Computed values

When PdAu (R3̄m, rhombohedral) is calculated with PBE, the density of states within about 0.2 eV of the Fermi level is 0.636 states/eV per atom and the mean Fermi velocity is 5.228 10⁵ m/s.
When ZrSn₃S₈ (R3̄m, rhombohedral) (uniaxial strain ∥ [0001]: -0.8%) is calculated with PET-OMat-S (machine-learned potential) (remark: without LO-TO splitting), the highest zone-center phonon frequency is 310 cm-1.
When ScMn2Sb2 (P-3m1) (+1.2% biaxial strain in the (0001) plane) is calculated with PW91, the net magnetic moment is 0.00 μB/atom.
We ran MACE-MPA-0+D3(BJ) (machine-learned potential) on Ba₂ScNbO₆ (Pmm2, orthorhombic) and found that its volume is 14.4 Å³/atom.